Computed values

Within optB88-vdW//rev-vdW-DF2, AlH3(N(CH3)3) adsorbed on Al-terminated θ-CuAl2(001) precovered with 2.2 dmap per nm² (1.83 nm² cell, dmap: 1-dimethylamino-2-propoxide) (remark: the same calculation in rev-vdW-DF2 missed its lab check on clean surfaces; the surface itself rearranges) is found to have an adsorption energy, with more negative values meaning stronger binding of -1.03 eV. The reaction Ta-O + NH3 → Ta-NH2 + H-O of one molecule with one Ta-O bond in Ta2O5 with an amorphous structure (one site picked for a low-lying product, d(Ta–O) = 1.92 Å, ∠Ta–O–Ta = 153°, attacked Ta bound to 5 O, leaving O to 2 Ta) was studied in r²SCAN on r²SCAN+rVV10 geometries (remark: the same calculation in r2SCAN+rVV10 missed its lab check on reaction energies; a learned potential made the glass; other bonds change too; the search is unsure in glasses with a metal; the attacked bond doesn't fully break), where its ΔEr with respect to the isolated gas molecule and the empty glass host (exothermic if < 0) equals -0.34 eV. the reaction Ni(CH2CHCH)* → Ni* + CH2CHCH* on Ni-terminated δ-Ni2Si(100) (axes b < a < c) was studied in rev-vdW-DF2 (remark: this method missed its lab check; the saddle has no imaginary mode on a rigid slab), where its Ea from the adsorbed reactant equals 0.41 eV. Within ωB97M-V//ωB97X-D3(BJ), the gas-phase dissociation SnCl3(OSiMe3) → SnCl2(OSiMe3) + Cl (remark: not checked against measurements) is found to have a dissociation energy at 0 K of 3.64 eV. The band of the antisymmetric Si-H stretch of SiH2 bonded to two Si (one mode per cell) at the reacting site before the step SiH2* → Si* + H2(g) (bridging the two atoms of one dimer (Si and Si)) on otherwise clean Si(001)-(2×1) surface (2.4 nm² supercell) was studied in PBEsol (remark: not checked against measurements; rough, from few k-points), where its infrared band strength per cell, summed over the two in-plane axes equals 79 km/mol. The removal of one surface atom as RuBr4(g) on bare Ru(0001) following bromine adsorption, 15.9 × 10¹⁴ cm⁻² Br added (surface unit cell of 0.76 nm²) was studied in rev-vdW-DF2//r²SCAN+rVV10 (remark: not checked against measurements; a rebuilt layer, which a real surface needn't reach; an upper bound; r2SCAN+rVV10's magnetism here may be an artefact), where its lowest-energy removal cost among the sites examined, any ligands taken off the surface equals 2.23 eV. gaseous [GaF3]2 (name: gallium trifluoride dimer) was studied in ωB97M-V without VV10//ωB97X-D3(BJ), where its permanent dipole moment (PDM) equals 0.00 D. Within r²SCAN-D4//ωB97X-D3(BJ), the gas-phase dissociative electron attachment e⁻ + GeMe3(NHtBu) → GeMe3 + NHtBu⁻ (remark: not checked against measurements) is found to have a thermochemical onset at 0 K of 2.61 eV. Within a collision-limit estimate on r²SCAN-D4//PBE0-D3(BJ), the gas-phase reaction [Ag(NEtMe)]2 → 2 Ag(NEtMe) (remark: not checked against measurements) is found to have a log10 of the upper-bound first-order rate constant (s⁻¹) in the high-pressure limit at 200 °C of -1.0, a log10 of the upper-bound first-order rate constant (s⁻¹) in the high-pressure limit at 300 °C of 2.7 and a log10 of the upper-bound first-order rate constant (s⁻¹) in the high-pressure limit at 400 °C of 5.3. gaseous WO⁺ (quartet, cation of: tungsten monoxide) was studied in ωB97X-D3(BJ), where its W–O distance equals 1.631 Å. The reaction O-[C4H12NSi]* + HfCl4 → O-HfCl3* + [C4H12NSi]Cl at a full inhibitor layer of bis(dimethylamino)dimethylsilane (bound by SiMe2(NMe2)2 + H* → SiC4H12N* + C2H7N; 1.7 per nm²), less one molecule per cell, on amorphous HfO2 surface with an OH density of 6.7 nm⁻² (1.19 nm² surface unit cell) was studied in HSE06-D3(BJ)//r²SCAN+rVV10 (remark: not checked against measurements; one patch of a glass that a learned potential made; other bonds change too), where its energy of the adsorbed products relative to the separated reactants equals -0.92 eV and its overall energy change of reaction from isolated reactants to isolated products equals -0.25 eV. The reaction F* + SiMe3(NMe2) → NMe2* + SiMe3F (SiMe3(NMe2) = (dimethylamino)trimethylsilane) on amorphous SiO2 with a surface F density of 4.1 nm⁻² (1.45 nm² surface unit cell, gas-phase pressure of 10 Pa) was studied in transition-state theory on r²SCAN+rVV10 (remark: this method missed its lab check on sticking probabilities; one patch of a glass that a learned potential made; the slab has a lower form; with estimated vibrations), where its log10 of the site-normalized net reaction rate in s⁻¹ at 150 °C, with competing channels neglected equals -10.1, its log10 of the site-normalized net reaction rate in s⁻¹ at 250 °C, with competing channels neglected equals -8.8, its log10 of the site-normalized net reaction rate in s⁻¹ at 350 °C, with competing channels neglected equals -7.9 and its log10 of the site-normalized net reaction rate in s⁻¹ at 450 °C, with competing channels neglected equals -7.3. An O atom (bonded to 2 In and 1 Ga; 3.78 Å from the defect) at an O vacancy holding one H (charge -1; as H on metal; the missing O was bonded to 4 In; nearest metals In at 1.9 Å, In at 2.0 Å, In at 2.5 Å, In at 2.7 Å and Ga at 3.6 Å) in amorphous InGaZnO4 of low density (5.53 g/cm³) was studied in r2SCAN (remark: such values missed their lab check; a learned potential made the glass; metals trap two of the electrons, and in HSE06 such forms are almost never as stable as charge +1; includes a lasting rearrangement of the glass), where its ¹⁷O quadrupolar coupling constant C_Q equals 5.09 MHz and its quadrupolar asymmetry equals 0.19. wurtzite Ga0.75Sc0.25N doped with 16.7% B on the cation sites (fully relaxed, single Ga28Sc12B8N48 SQS) was studied in HSE06 (remark: not checked against measurements), where its longitudinal sound velocity v33^D equals 7.59 km/s. a single Ru adatom on the Mo_0.75Ir_0.25 top layer of Mo(110) was studied in r²SCAN+rVV10 (remark: the added element's arrangement is assumed), where its adatom–Mo bond length (shortest) at the most stable site equals 2.33 Å, its adatom z coordinate at its ground-state site, with the clean surface's topmost atom at z = 0 equals 1.74 Å, its Bader partial charge at the energetically preferred site equals -0.42 e and its adatom local spin magnetic moment, magnitude, by Hirshfeld analysis at the energetically most favourable site equals 0.00 Bohr magnetons. Within r2SCAN, Au replacing In (Au_In) in InP (indium monophosphide) (spin state with total moment 3 μB for defect charge +1 and 2 μB for defect charge 0) (remark: the spin is unsure; one charge would lose its carrier to a band) is found to have a ΔQ (+1/0) of 2.82 amu^½ Å and a ΔR_max between charge states +1 and 0 of 0.12 Å. Within r²SCAN+rVV10//rev-vdW-DF2, the reaction SiCl4* → SiCl3* + Cl* on Si-terminated C54-TiSi2(111) precovered with 8.8 Si per nm² (1.36 nm² cell) (remark: the same calculation in rev-vdW-DF2 missed its lab check on clean surfaces' barriers; DFT didn't follow the whole path) is found to have an Ea from the adsorbed reactant of 0.76 eV, a reverse activation barrier from the separately adsorbed products of 1.45 eV and an ETS − E(gas-phase reactant) of 0.38 eV. One H2 molecule in amorphous GeS2 (at one cell's lowest site, centred 3.12 Å from the nearest atom of the undisturbed glass, closest contact H to S 2.98 Å) was studied in r²SCAN+rVV10 (remark: not checked against measurements; a learned potential made the glass), where its ΔE_sol (free gas → dissolved state, negative if exothermic) equals -0.10 eV and its ΔZPE of dissolution equals 0.07 eV. H interstitial in amorphous In-Ga-O (In:Ga = 1:5) (mean across sites) was studied in HSE06 (relaxed in HSE06) (remark: a learned potential made the glass; not checked against measurements; the RPA puts such levels lower in energy), where its (+1/-1) transition level below the conduction band minimum (only hydride configurations counted for charge -1) equals -0.48 eV. gaseous BBr2 (name: boron dibromide) was studied in ωB97X-D3(BJ), where its ω_1 (harmonic, 3 modes in ascending order) equals 175 cm⁻¹, its ω_2 (harmonic, 3 modes in ascending order) equals 572 cm⁻¹ and its ω_3 (harmonic, 3 modes in ascending order) equals 879 cm⁻¹. H2 on OH-terminated hexagonal La2O3(0001) with 10.0 OH per square nanometre (undissociated, 0.83 molecules/nm²) was studied in r²SCAN+rVV10 (remark: not checked against measurements; one of several forms of this termination; the surface is metastable, as it has a lower form), where its Ead (negative values indicate attraction to the surface) equals -0.13 eV. Within scalar-relativistic MP2, a single gas-phase pair of neutral Li and Xe atoms (lowest state found, E(AB) − E(A) − E(B)) (remark: not checked against measurements) is found to have an interaction potential at an internuclear distance of 2.6 Å of 0.279 eV, an interaction potential at an internuclear distance of 2.8 Å of 0.186 eV, an interaction potential at an internuclear distance of 3 Å of 0.133 eV, an interaction potential at an internuclear distance of 3.25 Å of 0.089 eV and an interaction potential at an internuclear distance of 3.5 Å of 0.058 eV. Within r²SCAN on r²SCAN+rVV10 geometries, a Ru atom (bonded to 10 C) of gaseous (benzene)(1,3-cyclohexadiene)ruthenium (Ru(C6H6)(chd)) (free molecule) is found to have a ground-state Bader charge of Ru of 0.61 e and a Bader charge on Ru in the core-hole state, including the charge of the hole of 0.32 e. The reaction O-H* + Ru(tmm)(CO)3 → O-Ru(CO)3(tmm·H)* (Ru(tmm)(CO)3 = tricarbonyl(trimethylenemethane)ruthenium) at a full inhibitor layer of butylphosphonic acid (bound by BuPO3H2 + OH* → PC4H10O3* + H2O; 1.4 per nm²) on amorphous WO3 with 4.1 OH per nm² (a model of tungsten's native oxide) (1.46 nm² cell, gas at 10 Pa) was studied in transition-state theory on optB88-vdW//r²SCAN+rVV10 (remark: not checked against measurements; one patch of a glass that a learned potential made; with estimated vibrations), where its Arrhenius activation energy of the reaction from the adsorbed state at 250 °C equals 0.68 eV, its log10 of the first-order rate constant for reaction of the adsorbed species, in s⁻¹, at 250 °C equals 6.0, its base-10 logarithm of the reverse rate coefficient in s⁻¹ at 250 °C equals 4.8 and its log10 of the gross forward rate per site in s⁻¹ at 250 °C, not corrected for the reverse reaction equals 0.8. Within ωB97M-V without VV10//ωB97X-D3(BJ), gaseous ZnMe(SH) (name: methyl(sulfanyl)zinc) (remark: not checked against measurements) is found to have an average static electronic dipole polarizability of 9.22 Å3. The reaction O-[C4H12NSi]* + MoOF4 → O-MoOF3* + [C4H12NSi]F at a full inhibitor layer of bis(dimethylamino)dimethylsilane (bound by SiMe2(NMe2)2 + H* → SiC4H12N* + C2H7N; 1.8 per nm²) on amorphous Al2O3 surface with an OH density of 7.2 nm⁻² (1.11 nm² surface unit cell) was studied in optB88-vdW//r²SCAN+rVV10 (remark: not checked against measurements; one patch of a glass that a learned potential made; other bonds change too; the slab has a lower form), where its energy of the adsorbed products relative to the separated reactants equals -1.06 eV and its overall energy change of reaction from isolated reactants to isolated products equals -0.26 eV. Mo replacing Si (Mo_Si) in WSi2 (tungsten silicide) (#139) was studied in PBEsol on r²SCAN geometries (remark: not checked against measurements; may not be converged with the cell's size), where its E_sol(Mo), μ_Mo = E_bulk(Mo), μ_Si = E_bulk(Si) equals 3.80 eV. polar orthorhombic (Pca21) ZrO2 with Gd on 6.25% of the cation sites and compensating vacancies on 1.56% of the O sites (clamped to the polar phase's (001) plane at +2% biaxial strain, in its own lowest orientation, one quasi-random Zr30Gd2O63 cell) was studied in LDA (remark: not checked against measurements), where its ΔE relative to the polar Pca2_1 film equals -13.1 meV per formula unit. A surface Ir atom (bonded to 9 Ir, and to B of the adsorbate; 0.1 Å above the adsorbate-free surface's top heavy atom) beside reacted BMe3 (split into C2H6B (on Ir) and CH3 (on Ir)) on bare Ir(111) (coverage 0.98 per nm²) was studied in r²SCAN on r²SCAN+rVV10 geometries (remark: other products may be lower), where its ground-state Bader charge of Ir equals -0.19 e and its Bader charge on Ir in the core-hole state, including the charge of the hole equals -0.34 e. Within scalar-relativistic r²SCAN, an isolated pair of neutral K and Zr atoms (lowest electronic state found) is found to have an energy of the next electron configuration found above the lowest at 0.7 Å separation of 0.07 eV, an energy of the next electron configuration found above the lowest at 0.8 Å separation of 0.27 eV, an energy of the next electron configuration found above the lowest at 0.9 Å separation of 0.52 eV, an energy of the next electron configuration found above the lowest at 1 Å separation of 0.43 eV, an energy of the next electron configuration found above the lowest at 1.1 Å separation of 0.62 eV and an energy of the next electron configuration found above the lowest at 1.2 Å separation of 0.02 eV. Within PBEsol (partly with r²SCAN force constants) + T-matrix and Boltzmann transport, Ta on Sn's site in rutile SnO2 (P42/mnm) (charge +1, no free-carrier scattering, 1e20 defects/cm³, averaged over directions) (remark: the same calculation in r2SCAN missed its lab check on dopants that give free carriers) is found to have a LTC at 300 K with the defect modelled solely by its mass difference ΔM of 34.9 W/(m·K). the aqueous conversion of [In(NH2OH)3(H2O)3]³⁺ (octahedral, singlet, ligand bound by 3 O on N, protonated at amine N ×3) to [In(NH2OH)3(H2O)4]³⁺ (pentagonal bipyramidal, singlet, ligand bound by 3 O on N, protonated at amine N ×3) (balanced by liquid water; ligand, in any protonation state: hydroxylamine) was studied in LC-ωPBE-D3(BJ)/SMD//B3LYP-D4 with no outer waters (remark: not checked against measurements), where its standard Gibbs energy difference (products − reactants) at 25 °C equals 23.8 kJ/mol.